Simulation summary

Task: estimate the PBEsol+SOC result for Mn3Si [#223].
Answer: calculated band gap 0.00 eV
When Mn3Si (Fm-3m) is measured, the band gap is 0 eV (metallic, no gap).

Task: estimate the rVV10 result for Mg2HfZr7Zn2 [#107] (+3% axial strain in the [001] direction).
Answer: calculated band gap 0.00 eV